Simulation summary

Task: estimate the RPBE on r²SCAN geometries result for Au dissolved in Pd2Si in P-62m (rich limits set by the pure elements or spontaneous vacancies, ignoring other compounds) (remark: the same calculation in r2SCAN missed its lab check).
Answer: Q (V_Pd mechanism, equilibrium, Pd-rich, from the most stable site) 3.52 eV and activation energy for Pd-vacancy-mediated diffusion at equilibrium under Si-rich conditions, referenced to the most stable site 1.36 eV